* Cd5 Mg1 S4 Te2 (Cm, monoclinic): SevenNet-0 (machine-learned potential) bulk elastic modulus 43 GPa
* Mg1 Pb2 Sn1 Te4 (P2/m, monoclinic): r2SCAN meta-GGA m$_{h}$* (harmonic average over directions) 0.066 m₀
* Hg1 I4 Pb2 (C2/m, monoclinic): PET-OMAD-S (machine-learned potential) shear modulus (VRH average) 2.83 GPa, E$_{VRH}$ 7.27 GPa, ν (Hill average) 0.285, polycrystalline longitudinal elastic wave velocity v$_{l}$ 1.287 km/s, polycrystalline shear wave velocity 0.706 km/s, Debye characteristic temperature from elastic data 64.95 K
* Ir1 K1 Se2 (R3m, rhombohedral): HISS+SOC volume 22.9 A^3/atom
* Na4AuBr3 (Cmmm): DFT (PBEsol) ε$_{s}$ 7.2
* Al1 Be2 Cu1 Te4 (I-42m, tetragonal), pressurized to 4.5 GPa: r2SCAN meta-GGA calculated direct gap E$_{g}$,dir 1.910 eV
* Mo1 Re1 S8 Sn2 (P3m1, trigonal): rVV10 formation energy per atom -0.36 eV atom⁻¹
* C2 Ge1 Si5 (Amm2, orthorhombic): r2SCAN meta-GGA calculated E$_{gap}$ 0.00 eV
* Al1 Nb1 O4 (F-43m, cubic), pressurized to 6 GPa: r2SCAN meta-GGA a-axis lattice constant 8.126 Å, theoretical density 2.277 g cm⁻³, average nearest-neighbor distance 1.724 Å, shortest Al nearest-neighbour distance 1.707 Å, maximum first-shell bond length around aluminum 1.707 Å, volume change -5.270 %
* As1 Mo1 Sb1 (Cmc2$_{1}$, orthorhombic): DFT (PBEsol) softest optical mode frequency at q = 0 (negative if unstable) 107.4 cm-1
* Ag2 Cu1 Rb1 Se1 Te1 (Cm, monoclinic): HSE06 hybrid DFT formation energy per atom -0.51 eV atom⁻¹
* Li4OBr2 (I4/mmm), +2.25% uniaxial strain along [110], other dimensions held: HSE06 hybrid DFT calculated direct gap E$_{g}$,dir 6.066 eV, E$_{strained}$ − E$_{unstrained}$ 1.738 meV/atom, uniaxial stress σ (positive in tension) 1.601 GPa